DFT results

BeCaEuO3 (space group C2/m) by the learned potential PET-OMATPES, at its own relaxed structure and not DFT's => volume, as a learned potential alone relaxes it 13.08 Å³ per atom, formation energy, as a learned potential alone relaxes it -2.962 eV per atom, energy above rivals, as a learned potential alone relaxes it 130 meV per atom